Calculated properties

Formula; System; Method; Remark; ⁷¹Ga quadrupolar coupling constant C_Q [MHz]
a-InGaZnO4 model prepared by cooling at 270 K/ps; "Ga atom (bonded to 4 O; 3.13 Å from the defect) at interstitial H (charge -1; as H on metal; nearest metals In at 1.9 Å, In at 1.9 Å, Zn at 2.9 Å, Ga at 3.1 Å and Zn at 3.7 Å)"; LAK on r2SCAN geometries; "such values missed their lab check; a learned potential made the glass; usually not the lowest form at this charge"; -21.3